DFT results

Task: estimate the transition-state theory on rev-vdW-DF2//r2SCAN+rVV10 result for the reaction O-H* + Mo(NtBu)2(NMe2)2 → O-Mo(NtBu)2(NMe2)* + HNMe2 (Mo(NtBu)2(NMe2)2 = bis(tert-butylimido)bis(dimethylamido)molybdenum) at a full inhibitor layer of butylphosphonic acid (bound by BuPO3H2 + OH* → PC4H10O3* + H2O; 3.4 per nm²) on amorphous SiO2 with 4.1 OH per nm² (1.45 nm² cell, gas at 10 Pa) (remark: not checked against measurements; from a constrained structure, not a true saddle; one patch of a glass that a learned potential made; the final products' energy is unknown; the slab has a lower form; with estimated vibrations).
Answer: log10 of the net rate per site in s⁻¹ at 150 °C, ignoring competing reactions -61.4, log10 of the net rate per site in s⁻¹ at 250 °C, ignoring competing reactions -51.2 and log10 of the net rate per site in s⁻¹ at 350 °C, ignoring competing reactions -44.3

Q: What does transition-state theory on optB88-vdW//r2SCAN+rVV10 give for the reaction Ta(NtBu)(NMe2)3 → Ta(NtBu)(NMe2)2* + NMe2* (Ta(NtBu)(NMe2)3 = (tert-butylimido)tris(dimethylamido)tantalum) on bare tungsten(110) (1.13 nm² cell, gas at 10 Pa) (remark: r2SCAN+rVV10 missed its lab check on sticking probabilities; the product can fall back, so it assumes a further step that takes 1 s)?
A: The log10 of the net rate per site in s⁻¹ at 150 °C, ignoring competing reactions is 3.9, the log10 of the net rate per site in s⁻¹ at 250 °C, ignoring competing reactions is 3.6, the log10 of the net rate per site in s⁻¹ at 350 °C, ignoring competing reactions is 3.3 and the log10 of the net rate per site in s⁻¹ at 450 °C, ignoring competing reactions is 3.0.

Q: What does transition-state theory on HSE06-D3(BJ)//r2SCAN+rVV10 give for the reaction O-[C5H13O2Si]* + HfCp(NMe2)3 → O-Hf(C5H5)(NMe2)2* + [C5H13O2Si]NMe2* (HfCp(NMe2)3 = (cyclopentadienyl)tris(dimethylamido)hafnium) at a full inhibitor layer of trimethoxy(propyl)silane (bound by Si(nPr)(OMe)3 + H* → SiC5H13O2* + CH4O; 2.5 per nm²), less one molecule per cell, on amorphous HfO2 with 6.7 OH per nm² (1.19 nm² cell, gas at 10 Pa) (remark: not checked against measurements; a by-product's leaving isn't counted; a higher saddle may lie on the way; an unconfirmed saddle; one patch of a glass that a learned potential made; other bonds change too; the product can fall back, so it assumes a further step that takes 1 s; with estimated vibrations)?
A: The log10 of the net rate per site in s⁻¹ at 150 °C, ignoring competing reactions is -18.1, the log10 of the net rate per site in s⁻¹ at 250 °C, ignoring competing reactions is -17.2 and the log10 of the net rate per site in s⁻¹ at 350 °C, ignoring competing reactions is -17.3.

Q: What does transition-state theory on r2SCAN+rVV10 give for the reaction [C5H14NSi]* + Hf(OtBu)4 → OtBu* + [C5H14NSi]Hf(OtBu)3* (Hf(OtBu)4 = tetrakis(tert-butoxo)hafnium) at a full inhibitor layer of (dimethylamino)trimethylsilane (bound by SiMe3(NMe2) → SiC5H14N* + ½ H2; 1.9 per nm²) on bare ruthenium(0001) (1.57 nm² cell, gas at 10 Pa) (remark: not checked against measurements; a structure isn't fully relaxed; from a constrained structure, not a true saddle; the final products' energy is unknown; with estimated vibrations)?
A: The log10 of the net rate per site in s⁻¹ at 150 °C, ignoring competing reactions is -30.8, the log10 of the net rate per site in s⁻¹ at 250 °C, ignoring competing reactions is -26.0 and the log10 of the net rate per site in s⁻¹ at 350 °C, ignoring competing reactions is -22.6.

Task: estimate the transition-state theory on ωB97M-V//r2SCAN+rVV10 result for the reaction SiMe3(NMe2) → SiMe3* + NMe2* (opening one of the surface's Si-Si bonds; SiMe3(NMe2) = (dimethylamino)trimethylsilane) on silicon (100) surface, 2×1 dimer reconstruction, with one hydrogen atom on each dimer atom (1.18 nm² cell, gas at 10 Pa) (remark: r2SCAN+rVV10 missed its lab check on sticking probabilities; the product can fall back, so it assumes a further step that takes 1 s; with estimated vibrations).
Answer: log10 of the net rate per site in s⁻¹ at 150 °C, ignoring competing reactions -22.2, log10 of the net rate per site in s⁻¹ at 250 °C, ignoring competing reactions -18.3, log10 of the net rate per site in s⁻¹ at 350 °C, ignoring competing reactions -15.8 and log10 of the net rate per site in s⁻¹ at 450 °C, ignoring competing reactions -15.3

Task: estimate the transition-state theory on optB88-vdW//r2SCAN+rVV10 result for the reaction O-H* + MoO2Cl2 → O-MoO2Cl* + HCl at a full inhibitor layer of butyl(dimethylamino)dimethylsilane (bound by SiMe2(nBu)(NMe2) + H* → SiC6H15* + C2H7N; 2.7 per nm²) on a-Al$_2$O$_3$ (7.2 OH/nm²) (1.11 nm² cell, gas at 10 Pa) (remark: not checked against measurements; one patch of a glass that a learned potential made; the slab has a lower form; with estimated vibrations).
Answer: log10 of the net rate per site in s⁻¹ at 250 °C, ignoring competing reactions -13.7, log10 of the net rate per site in s⁻¹ at 400 °C, ignoring competing reactions -10.9 and log10 of the net rate per site in s⁻¹ at 550 °C, ignoring competing reactions -9.1

Q: What does transition-state theory on optB88-vdW//r2SCAN+rVV10 give for the reaction Mo(PhEt)2 → Mo(PhEt)* + PhEt* (Mo(PhEt)2 = bis(ethylbenzene)molybdenum) at a full inhibitor layer of pyridine (bound by pyridine → C5H4N* + ½ H2; 4.6 per nm²), less one molecule per cell, on bare molybdenum(110) (1.54 nm² cell, gas at 10 Pa) (remark: not checked against measurements; a structure isn't fully relaxed; from a constrained structure, not a true saddle; the final products' energy is unknown; with estimated vibrations)?
A: The log10 of the net rate per site in s⁻¹ at 150 °C, ignoring competing reactions is -55.2, the log10 of the net rate per site in s⁻¹ at 250 °C, ignoring competing reactions is -44.9 and the log10 of the net rate per site in s⁻¹ at 350 °C, ignoring competing reactions is -37.8.

Task: estimate the transition-state theory on optB88-vdW//r2SCAN+rVV10 result for the reaction MoF6 → MoF5* + F* on bare copper(100) (1.01 nm² cell, gas at 10 Pa) (remark: r2SCAN+rVV10 missed its lab check on sticking probabilities; the product can fall back, so it assumes a further step that takes 1 s).
Answer: log10 of the net rate per site in s⁻¹ at 150 °C, ignoring competing reactions -9.1, log10 of the net rate per site in s⁻¹ at 250 °C, ignoring competing reactions -7.4, log10 of the net rate per site in s⁻¹ at 350 °C, ignoring competing reactions -7.0 and log10 of the net rate per site in s⁻¹ at 450 °C, ignoring competing reactions -7.5

Task: estimate the transition-state theory on r2SCAN+rVV10 result for the reaction Si-H* + SiMe3(NMe2) → Si-SiMe3* + HNMe2 (SiMe3(NMe2) = (dimethylamino)trimethylsilane) on β-Si$_3$N$_4$(0001) with Si-H and NH surface densities of 6.0 and 6.0 nm⁻² (1.50 nm² cell, gas at 10 Pa) (remark: this method missed its lab check on sticking probabilities; with estimated vibrations).
Answer: log10 of the net rate per site in s⁻¹ at 150 °C, ignoring competing reactions -28.5, log10 of the net rate per site in s⁻¹ at 250 °C, ignoring competing reactions -24.0, log10 of the net rate per site in s⁻¹ at 350 °C, ignoring competing reactions -20.9 and log10 of the net rate per site in s⁻¹ at 450 °C, ignoring competing reactions -18.6

Q: What does transition-state theory on r2SCAN+rVV10 give for the reaction Ru(dmbd)(CO)3 → Ru(CO)3* + dmbd* (Ru(dmbd)(CO)3 = tricarbonyl(2,3-dimethylbutadiene)ruthenium) at a full inhibitor layer of butanal (bound by butanal → C4H7O* + ½ H2; 5.6 per nm²) on clean TiN(100) (1.78 nm² cell, gas at 10 Pa) (remark: not checked against measurements; from a constrained structure, not a true saddle; the final products' energy is unknown; the inhibitors move aside, over an unknown barrier; with estimated vibrations)?
A: The log10 of the net rate per site in s⁻¹ at 150 °C, ignoring competing reactions is -62.2, the log10 of the net rate per site in s⁻¹ at 250 °C, ignoring competing reactions is -51.0 and the log10 of the net rate per site in s⁻¹ at 350 °C, ignoring competing reactions is -43.3.

Q: What does transition-state theory on r2SCAN+rVV10 give for the reaction C6H11O* + H2O → C6H12O + OH* at a full inhibitor layer of 3-hexyne (bound by hexyne + H* → C6H11*; 2.7 per nm²) on amorphous TiO2 with 4.1 OH per nm² (1.46 nm² cell, gas at 10 Pa) (remark: this method missed its lab check on layers' densities and losses; one patch of a glass that a learned potential made; the loss may only thin the layer)?
A: The log10 of the net rate per site in s⁻¹ at 150 °C, ignoring competing reactions is 0.3, the log10 of the net rate per site in s⁻¹ at 250 °C, ignoring competing reactions is 0.3, the log10 of the net rate per site in s⁻¹ at 350 °C, ignoring competing reactions is 0.4 and the log10 of the net rate per site in s⁻¹ at 450 °C, ignoring competing reactions is 0.4.

Q: What does transition-state theory on HSE06-D3(BJ)//r2SCAN+rVV10 give for the reaction RuCp2 → C10H9Ru* + H* (by C-H scission; RuCp2 = bis(cyclopentadienyl)ruthenium) on amorphous WO$_3$ with an OH density of 4.1 nm⁻², as a model of native W oxide (1.46 nm² cell, gas at 10 Pa) (remark: r2SCAN+rVV10 missed its lab check on sticking probabilities; one patch of a glass that a learned potential made; the product can fall back, so it assumes a further step that takes 1 s; with estimated vibrations)?
A: The log10 of the net rate per site in s⁻¹ at 150 °C, ignoring competing reactions is -14.7, the log10 of the net rate per site in s⁻¹ at 250 °C, ignoring competing reactions is -14.4, the log10 of the net rate per site in s⁻¹ at 350 °C, ignoring competing reactions is -14.1 and the log10 of the net rate per site in s⁻¹ at 450 °C, ignoring competing reactions is -13.9.

Q: What does transition-state theory on ωB97M-V//r2SCAN+rVV10 give for the reaction NH2* + aniline → NHPh* + NH3 on (3 NH$_2$ + 1 NH$_3$) per 4 top Al atoms on AlN(0001) (1.00 nm² cell, gas at 10 Pa) (remark: r2SCAN+rVV10 missed its lab check on sticking probabilities; a higher saddle may lie on the way; other bonds change too; the polar slab has an unscreened field; the saddle may be that of another motion)?
A: The log10 of the net rate per site in s⁻¹ at 150 °C, ignoring competing reactions is -15.1, the log10 of the net rate per site in s⁻¹ at 250 °C, ignoring competing reactions is -12.4, the log10 of the net rate per site in s⁻¹ at 350 °C, ignoring competing reactions is -10.4 and the log10 of the net rate per site in s⁻¹ at 450 °C, ignoring competing reactions is -9.0.

Task: estimate the transition-state theory on optB88-vdW//r2SCAN+rVV10 result for the reaction OH* + BuPO3H2 → O2P(OH)Bu* + H2O (BuPO3H2 = butylphosphonic acid) on wurtzite CoO(0001) with 5.7 bridging OH per nm² (a model of native cobalt oxide) (1.40 nm² cell, gas at 10 Pa) (remark: r2SCAN+rVV10 missed its lab check on sticking probabilities; an upper limit; no saddle was found; this method nearly closes the oxide's gap; with estimated vibrations).
Answer: log10 of the net rate per site in s⁻¹ at 150 °C, ignoring competing reactions 4.3, log10 of the net rate per site in s⁻¹ at 250 °C, ignoring competing reactions 4.3, log10 of the net rate per site in s⁻¹ at 350 °C, ignoring competing reactions 4.3 and log10 of the net rate per site in s⁻¹ at 450 °C, ignoring competing reactions 4.2